Calculated properties

Cd2HgO3 (No. 12), temperature: 300, mass of: Hg, mass: 30.0
functional: Boltzmann equation in r²SCAN, with Hg's mass set to 30
share of the lattice thermal conductivity that is tunnelling between modes at 300 K by the Boltzmann equation in r2SCAN, with one element's mass changed: 4.84 %
share of the heat-carrying phonons' scattering that is by four-phonon collisions at 300 K by the Boltzmann equation in r2SCAN, with one element's mass changed: 8.8 %
free path beyond which half of the heat is carried at 300 K by the Boltzmann equation in r2SCAN, with one element's mass changed: 34.3 nm
lattice thermal conductivity along a at 300 K by the Boltzmann equation in r2SCAN, with one element's mass changed: 5.37 W/(m K)
lattice thermal conductivity along b at 300 K by the Boltzmann equation in r2SCAN, with one element's mass changed: 5.87 W/(m K)
lattice thermal conductivity along c at 300 K by the Boltzmann equation in r2SCAN, with one element's mass changed: 6.89 W/(m K)

AgPbY(11-20) surface (No. 189)
functional: DFT-r2SCAN
surface energy: 1.03 J/m2

Ga4O11Sc4 (No. 1)
functional: the Bethe-Salpeter equation (on r²SCAN's bands)
binding energy of the lowest singlet exciton by the Bethe-Salpeter equation: 0.442 eV
height of the lowest singlet exciton above the lowest triplet: 389.5 meV
best-polarised oscillator strength of the first bright exciton: 3.7 per nm³
total oscillator strength of the first bright exciton: 1.22 per nm³
separation of the lowest singlet from the first that isn't dark: 0.000 meV
height of the first bright exciton above the lowest singlet: 0.000 meV

Ho3Au3Sb4 (I-43d)
functional: DFT-r2SCAN
density: 10.92 g/cm³
energy above competing phases: -46 meV/atom

La4Ti3O12 (R-3)
functional: r²SCAN with independent particles and HSE06's gap
Abbe number: 28.2
spread of the onset of absorption between polarisations: 0.03 eV
electronic permittivity by independent particles: 5.00
limiting solar efficiency of a film 500 nm thick: 0.0 %
absorption coefficient at 589 nm: 0.00 per μm

CaSTeZn(11-20) surface (No. 160)
functional: DFT-r2SCAN
surface energy: 0.43 J/m2

TaI4 (tantalum tetraiodide) (No. 12), (101) surface
functional: r²SCAN+rVV10
ionization potential: 5.63 eV

Co9Sc2Zr (No. 166)
functional: DFT-r2SCAN
largest atomic moment: 1.74 μB
magnetisation: 0.88 T
size of the spin polarisation at Fermi level: 56 %
lead of parallel spins over the best other order: 49 meV per magnetic atom